[r²SCAN+rVV10] monoclinic (P21/c) Hf0.5Zr0.5O2 with Ba on 6.25% of the cation sites and compensating vacancies on 3.12% of the O sites, clamped to the polar phase's (111) plane at 0% biaxial strain, in its own lowest orientation, one quasi-random Hf15Zr15Ba2O62 cell (remark: not checked against measurements): smallest pseudocubic lattice constant = 5.143 Å, intermediate edge length of the pseudocubic cell = 5.166 Å, longest pseudocubic axis = 5.437 Å
[r²SCAN+rVV10] polar orthorhombic (Pca21) HfO2 with Mg on 6.25% of the cation sites and compensating vacancies on 3.12% of the O sites, clamped to the polar phase's (111) plane at +2% biaxial strain, in its own lowest orientation, one quasi-random Hf30Mg2O62 cell (remark: not checked against measurements): smallest pseudocubic lattice constant = 5.066 Å, intermediate edge length of the pseudocubic cell = 5.109 Å, longest pseudocubic axis = 5.204 Å